Calculated properties

1. tetragonal NiCo5 (space group No. 123): r2SCAN-L DOS within ~0.2 eV of EF 1.066 states/eV per atom, spin polarization around the Fermi energy -74.26 %, largest atomic spin magnetic moment 1.762 μB
2. γ-germanium(II) telluride, ε_biax = +3% in the (001) plane: r2SCAN+rVV10 cell parameter a 12.40 Å, cell parameter along the b axis 4.307 Å, cell length c 4.247 Å, density 5.863 g/cc, average nearest-neighbor distance ⟨dNN⟩ 2.789 Å, min. Te–1NN distance 2.789 Å; vs lab value: unstrained GeTe (R3m): density = 6.14 g/cm³
3. trigonal Al3RhTi2 (space group No. 156): HSE06 ΔEf -0.40 eV/atom
4. trigonal MoWSn2S8 (space group No. 156): HSE06 (remark: doubtful: the gap is so narrow that the bands may be inverted) directional harmonic mean hole mass ⟨1/mh*⟩⁻¹ 0.733 m_0
5. CaMgTe2 (space group R-3m): PBEsol+D3(BJ) calculated VBM–CBM gap 1.61 eV
6. rhombohedral RhAcH6 (space group No. 166), ε_biax = -1% in the (0001) plane: r2SCAN (remark: without LO-TO splitting) highest optical phonon frequency at Γ 2005 1/cm
7. tetragonal Pd3Fe2Mn (space group No. 123): PET-OMat-S (machine-learned potential) (remark: not the ground state) atomic volume 14.2 Å³ per atom
8. tetragonal RhMoV2 (space group No. 123): PBEsol lowest ω_opt(Γ) (< 0 if imaginary) 113.1 1/cm